Computed values

Q: What does LAK ΔSCF on r²SCAN geometries give for a Ga atom (with a share of the trapped electrons; neighbours O at 1.85, 1.85, 1.89 and 1.91 Å; nearest metal In at 2.95 Å; 2.2 Å from the defect) at an O vacancy (charge 0; the missing O was bonded to 3 In and 1 Ga; nearest metals In at 2.1 Å, In at 2.1 Å, Ga at 2.2 Å, In at 2.4 Å and In at 2.6 Å) in amorphous indium gallium zinc oxide with an atomic ratio of In:Ga:Zn = 3:1:1 (remark: not checked against measurements; a learned potential made the glass; it may ionize in a larger cell)?
A: The Ga 2p BE shift vs. mean Ga BE of the defect-free film is 0.42 eV.